DFT results

r2SCAN run on Ir3S8 (R-3) finished: S–S nearest-neighbor distance = 2.13 Å, shortest Ir–S distance = 2.34 Å